Calculations on the neutral Cu interstitial (Cu<sub>i</sub>) in Sr<sub>2</sub>ScO<sub>3</sub>Cl [P4/nmm] (28-atom cell, from the pure elements) with PET-OMat-S (machine-learned potential) yield a formation energy of 3.31 eV. With hybrid DFT (HSE06), we obtain for a neutral Br-on-Cl antisite (Br<sub>Cl</sub>) in Sr<sub>3</sub>AsClBr<sub>2</sub> [P4/mmm] (28-atom cell, from the pure elements) (remark: doubtful: it includes the strain energy of another functional's geometry) a formation energy of 0.31 eV. With DFT (PBEsol), we obtain for a neutral Sc antisite on the Na site (site 2 of 2) in ScLiNa2Cl6 [#146] (40-atom cell, chemical potentials of the pure elements) a formation energy of 1.17 eV. With r2SCAN+D3(BJ)-ATM, we obtain for a neutral Si vacancy (site 1 of 4) in H-type La2Si2O7 [P-1] (44-atom cell, from the pure elements) a formation energy of 12.08 eV. With r2SCAN-L, we obtain for a neutral Te-site vacancy (V<sub>Te</sub>) (site 1 of 4) in CdZn<sub>5</sub>Te<sub>6</sub> [R3] (24-atom cell, from the pure elements) (remark: doubtful: it includes the strain energy of another functional's geometry) a formation energy of 2.70 eV. With AM05, we obtain for a neutral Ti vacancy (next to 2 Ge, 3 Si and 10 Ti) in Ti10Ge3Si3 [Amm2] (32-atom cell, from the pure elements) (remark: doubtful: it includes the strain energy of another functional's geometry) a formation energy of 3.66 eV. With DFT (r2SCAN), we obtain for a neutral Nb-on-Hf antisite in Hf2NbC3 [I4/mmm] (30-atom cell, from the pure elements) a formation energy of 0.93 eV. With r2SCAN+SOC, we obtain for a neutral Cu-on-In antisite (Cu<sub>In</sub>) (next to 12 Cu and 4 In) in HfCu<sub>8</sub>In<sub>3</sub> [P1] (36-atom cell, from the pure elements) (remark: doubtful: it includes the strain energy of another functional's geometry) a formation energy of 0.20 eV. With SevenNet-0 (machine-learned potential), we obtain for a neutral Zr vacancy in Hf2Zr2TaS10 [P-3m1] (45-atom cell, from the pure elements) (remark: doubtful: it includes the strain energy of another functional's geometry) a formation energy of 8.51 eV. Calculations on a neutral Pt-site vacancy (V<sub>Pt</sub>) (4-fold site) in La<sub>2</sub>Pt<sub>3</sub>NiSi<sub>4</sub> [P-4m2] (30-atom cell, from the pure elements) with DFT (PBEsol) yield a formation energy of 2.71 eV. Calculations on the neutral H interstitial (H<sub>i</sub>) in Sr<sub>2</sub>Zn<sub>4</sub>GeSi<sub>3</sub> [P-4m2] (30-atom cell, from the pure elements) with DFT (PBEsol) yield a formation energy of 0.51 eV. Calculations on a neutral vanadium-site vacancy (v<sub>V</sub>) (site 5 of 5) in V<sub>12</sub>CuGe<sub>3</sub> [Pmmm] (32-atom cell, from the pure elements) with SOGGA11 (remark: doubtful: it includes the strain energy of another functional's geometry) yield a formation energy of 1.13 eV. Calculations on a neutral Te-site vacancy (V<sub>Te</sub>) (site 1 of 3) in PdTa<sub>2</sub>Te<sub>6</sub> [C2/m] (27-atom cell, from the pure elements) with r2SCAN+SOC (remark: doubtful: it includes the strain energy of another functional's geometry) yield a formation energy of 2.44 eV. Calculations on a neutral Ca-site vacancy (V<sub>Ca</sub>) in Ca<sub>2</sub>Cu<sub>7</sub>Al<sub>3</sub> [P2/m] (24-atom cell, from the pure elements) with hybrid DFT (HSE06) (remark: doubtful: it includes the strain energy of another functional's geometry) yield a formation energy of 2.82 eV. With SevenNet-0 (machine-learned potential), we obtain for a neutral Al vacancy (site 1 of 6) in Al6P3As2Sb [Cm] (36-atom cell, from the pure elements) a formation energy of 2.47 eV. With DFT (r2SCAN), we obtain for a neutral O vacancy (site 2 of 2) in MgV2ZrO6 [R3] (40-atom cell, from the pure elements) a formation energy of 6.02 eV. Calculations on the neutral B interstitial (B<sub>i</sub>) in Y<sub>3</sub>GeTe<sub>2</sub> [P-3m1] (24-atom cell, from the pure elements) with WC (remark: doubtful: it includes the strain energy of another functional's geometry) yield a formation energy of 2.49 eV. Calculations on a neutral Ga-on-Sb antisite (Ga<sub>Sb</sub>) (next to 6 Ga) in In<sub>2</sub>Ga<sub>2</sub>PSb<sub>3</sub> [R-3m] (32-atom cell, from the pure elements) with DFT (r2SCAN) (remark: doubtful) yield a formation energy of 0.09 eV. Calculations on a neutral Co-on-Ti antisite (Co<sub>Ti</sub>) in TiCoAl<sub>2</sub> [P4/mmm] (32-atom cell, from the pure elements) with MACE-MPA-0 (machine-learned potential) yield a formation energy of 0.64 eV. Calculations on a neutral Sc-site vacancy (V<sub>Sc</sub>) in Sc<sub>2</sub>Se [P-3m1] (27-atom cell, Se-rich) with hybrid DFT (HSE06) (remark: doubtful: it includes the strain energy of another functional's geometry) yield a formation energy of -0.11 eV. With DFT (PBEsol), we obtain for a neutral Ti-on-Sc antisite (Ti<sub>Sc</sub>) in ScTiMn<sub>4</sub> [F-43m] (24-atom cell, from the pure elements) a formation energy of -0.45 eV. With hybrid DFT (HSE06), we obtain for the neutral Li interstitial (Li<sub>i</sub>) in Sn<sub>3</sub>Si<sub>13</sub> [Cm] (32-atom cell, Si-rich) (remark: doubtful: it includes the strain energy of another functional's geometry) a formation energy of 0.40 eV. With r2SCAN+D4, we obtain for a neutral Cu-on-Au antisite (Cu<sub>Au</sub>) (10-fold site) in CaAu<sub>10</sub>Cu<sub>2</sub> [P-1] (26-atom cell, from the pure elements) a formation energy of -0.16 eV. With DFT (PBEsol), we obtain for a neutral Rh-site vacancy (V<sub>Rh</sub>) (site 3 of 4) in Mn<sub>2</sub>Rh<sub>9</sub>Cu [P4/mmm] (48-atom cell, from the pure elements) a formation energy of 2.03 eV. With DFT (LDA), we obtain for a neutral Ge-on-Ta antisite (6-fold site) in Ti3Ta3Ge4 [C2] (30-atom cell, from the pure elements) (remark: doubtful: it includes the strain energy of another functional's geometry) a formation energy of 2.89 eV. With DFT (r2SCAN), we obtain for a neutral Pd-site vacancy (V<sub>Pd</sub>) in LaPdNiSb<sub>2</sub> [P4/nmm] (30-atom cell, from the pure elements) a formation energy of 1.05 eV. With hybrid DFT (HSE06), we obtain for the neutral F interstitial (F<sub>i</sub>) in Ge<sub>8</sub>S<sub>3</sub>SeTe<sub>4</sub> [P1] (32-atom cell, from the pure elements) (remark: doubtful: it includes the strain energy of another functional's geometry) a formation energy of -2.15 eV. Calculations on a neutral Pt-on-Si antisite (Pt<sub>Si</sub>) (next to 2 Mo, 4 Pt and 2 Si) in MoPt<sub>2</sub>Si<sub>3</sub> [Pmc2<sub>1</sub>] (24-atom cell, from the pure elements) with r2SCAN+SOC (remark: doubtful: it includes the strain energy of another functional's geometry) yield a formation energy of 2.12 eV. Calculations on neutral interstitial Hf (Hf<sub>i</sub>) in Hf<sub>2</sub>S<sub>3</sub>Se [Pm] (24-atom cell, from the pure elements) with r2SCAN+D3(BJ)-ATM yield a formation energy of -0.85 eV. With GAM, we obtain for a neutral F interstitial in Ge7S2Se3Te2 [Cm] (42-atom cell, from the pure elements) (remark: doubtful: it includes the strain energy of another functional's geometry) a formation energy of -1.86 eV. Calculations on a neutral Ag vacancy in SrAg2Te2 [P-3m1] (45-atom cell, from the pure elements) with DFT (PBEsol) yield a formation energy of 0.38 eV. With PET-MAD-S 1.6 (machine-learned potential), we obtain for a neutral Zn-site vacancy (V<sub>Zn</sub>) in CdHgZn<sub>2</sub>Te<sub>4</sub> [Pmm2] (32-atom cell, from the pure elements) a formation energy of 2.18 eV.